{"compound": "a-InGaZnO4 (low density, 5.53 g/cc)", "system": "Ga atom (bonded to 4 O at 1.80 to 1.96 Å), quenched structure 3, no defects", "method": "r²SCAN", "remark": "such values missed their lab check; a learned potential made the glass", "C_Q(⁷¹Ga) [MHz]": 17.6, "EFG tensor asymmetry": 0.72}